Simulation summary

[r2SCAN] ZrB2 (P6/mmm), Cl bound to the B vacancy, Cl coordination: 3 B + 6 Zr: nearest Cl–B separation = 2.18 Å, nearest Cl–Zr separation = 2.59 Å, Cl–vacancy distance (vacancy on the nearest ideal B site) = 0.00 Å